{"formula": "Si4GeSn3", "sg": "No. 25", "xc": "HISS", "computed bandgap [eV]": 0.6}
{"formula": "PbSi3C3Sn", "sg": "No. 6", "case": "biaxial ε∥ = -2%, (001) plane", "xc": "HSE06", "electronic density of states near the Fermi level (within about 0.2 eV) [states/eV per atom]": 0.253, "E_strain [meV/atom]": 10.83, "avg. in-plane stress (+ = tension) [GPa]": -4.781}
{"formula": "Ba2AgAuSb2", "sg": "No. 187", "xc": "r2SCAN", "electronic density of states near the Fermi level (within about 0.2 eV) [states/eV per atom]": 0.021}
{"formula": "KRb3Br4F4", "sg": "No. 38", "xc": "r2SCAN", "electron effective mass m* [m_0]": 1.26}
{"formula": "GaAlNP", "sg": "No. 160", "xc": "HSE06", "remark": "without LO-TO splitting", "maximum zone-center phonon frequency (no LO-TO splitting) [cm⁻¹]": 720}
{"formula": "RbLiZnF6", "sg": "P312", "xc": "LDA", "V/N [Å^3/atom]": 14}
{"formula": "In2SeBr6", "sg": "No. 87", "xc": "PBEsol", "V/N [Å^3/atom]": 29}
{"formula": "RbAcTe2", "sg": "P63/mmc", "xc": "PBEsol", "static εr": 12}
{"formula": "HfTiGe2Si2", "sg": "No. 5", "xc": "PET-OMAD-S (machine-learned potential)", "lowest q = 0 optical phonon frequency ν_opt (minus sign if imaginary) [cm⁻¹]": 115.6}
{"formula": "BaPbSe3", "sg": "No. 12", "xc": "r2SCAN", "formation energy per atom [eV per atom]": -1.1}
{"formula": "hcp Al", "sg": "No. 194", "case": "+2.4% [1-100]/[0001] shear strain", "xc": "HSE06", "lowest q = 0 optical phonon frequency ν_opt (minus sign if imaginary) [cm⁻¹]": 140.2}
{"formula": "Mn6InGaC2", "sg": "No. 225", "case": "+2% [001] uniaxial strain", "xc": "PBEsol", "remark": "without LO-TO splitting", "maximum zone-center phonon frequency (no LO-TO splitting) [cm⁻¹]": 719}
{"formula": "GaAlAsN", "sg": "R3m", "xc": "PBEsol", "electronic density of states near the Fermi level (within about 0.2 eV) [states/eV per atom]": 0.107}
{"formula": "Cs2KRbSeS", "sg": "No. 24", "xc": "HSE06", "maximum zone-centre vibrational frequency of the computational cell [cm⁻¹]": 153.3, "enthalpy of mixing ΔH_mix from the P-4m2 end members Cs2KRbS2 and Cs2KRbSe2 [meV/atom]": 2.126}
{"formula": "TiWS3Se", "sg": "No. 156", "xc": "rVV10", "bulk modulus [GPa]": 52}
{"formula": "Ga2S3", "sg": "No. 44", "case": "biaxial ε∥ = -0.5%, (001) plane", "measured": "unstrained Ga2S3 (Cc): band gap 3.2 eV", "xc": "PBEsol+D3", "computed bandgap [eV]": 1.3}